| compound | space group | theory | remark | result |
|---|---|---|---|---|
| KVF3 | P63/mmc | r2SCAN | - | maximum atomic magnetic moment μ_max 2.13 μB; spontaneous magnetization 0.00 T; FM stabilisation energy against the most favourable competing order -180 meV per magnetic atom |
| CuAgLi2F6 | R-3, No. 148 | HSE06 | - | maximum atomic magnetic moment μ_max 1.26 μB; spontaneous magnetization 0.00 T; FM stabilisation energy against the most favourable competing order -3 meV per magnetic atom |
| CrMnK2O4 | I-4, No. 82 | PBE | - | maximum atomic magnetic moment μ_max 3.63 μB; spontaneous magnetization 0.27 T |
| MnNiTeO6 | P42nm, No. 102 | r2SCAN | the magnetic order is undecided | maximum atomic magnetic moment μ_max 2.63 μB; spontaneous magnetization 0.63 T; FM stabilisation energy against the most favourable competing order 0.6 meV per magnetic atom |
| Ba3Fe2TeO9 | P-3m1 | r²SCAN+U | - | maximum atomic magnetic moment μ_max 3.84 μB; spontaneous magnetization 0.00 T; FM stabilisation energy against the most favourable competing order -242.4 meV per magnetic atom |
| FeSbO4 | P2/c, No. 13 | r²SCAN+U | - | maximum atomic magnetic moment μ_max 3.99 μB; spontaneous magnetization 0.00 T; FM stabilisation energy against the most favourable competing order -19 meV per magnetic atom |
| Cr2O5 | C2/m, No. 12 | r²SCAN+U | - | maximum atomic magnetic moment μ_max 0.74 μB; spontaneous magnetization 0.00 T; FM stabilisation energy against the most favourable competing order -91.6 meV per magnetic atom |
| Cu11O6 | C2/m | r2SCAN | the magnetic order is undecided | maximum atomic magnetic moment μ_max 0.20 μB; spontaneous magnetization 0.00 T; absolute value of the spin polarization at E_F 0.0 %; FM stabilisation energy against the most favourable competing order -0.1 meV per magnetic atom |
| Na2Mn3F12 | R-3 | r²SCAN+U | the magnetic order is undecided | maximum atomic magnetic moment μ_max 4.11 μB; spontaneous magnetization 0.60 T; FM stabilisation energy against the most favourable competing order 0.0 meV per magnetic atom |
| Fe2K3F7 | I4/mmm, No. 139 | r²SCAN+U | - | maximum atomic magnetic moment μ_max 3.42 μB; spontaneous magnetization 0.00 T; FM stabilisation energy against the most favourable competing order -35 meV per magnetic atom |
| KMnF2 | Pmmm | r²SCAN+U | - | maximum atomic magnetic moment μ_max 4.24 μB; spontaneous magnetization 0.00 T; FM stabilisation energy against the most favourable competing order -46 meV per magnetic atom |
| GdBS3 | P-1, No. 2 | r2SCAN | - | maximum atomic magnetic moment μ_max 6.99 μB; spontaneous magnetization 0.77 T; FM stabilisation energy against the most favourable competing order 1 meV per magnetic atom |
| MnCa2SbO6 | P-1, No. 2 | r²SCAN+U | - | maximum atomic magnetic moment μ_max 3.36 μB; spontaneous magnetization 0.40 T; FM stabilisation energy against the most favourable competing order 1 meV per magnetic atom |
| AgGdCaS3 | C2/m, No. 12 | r²SCAN+rVV10 | - | maximum atomic magnetic moment μ_max 6.96 μB; FM stabilisation energy against the most favourable competing order -3 meV per magnetic atom |
| TiFe3Li3O8 | R-3m, No. 166 | r²SCAN+U | - | maximum atomic magnetic moment μ_max 4.01 μB; spontaneous magnetization 0.00 T; FM stabilisation energy against the most favourable competing order -2 meV per magnetic atom |
| Ta2CoO6 | P42/mnm, No. 136 | r²SCAN+U | - | maximum atomic magnetic moment μ_max 2.62 μB; spontaneous magnetization 0.00 T; FM stabilisation energy against the most favourable competing order -3 meV per magnetic atom |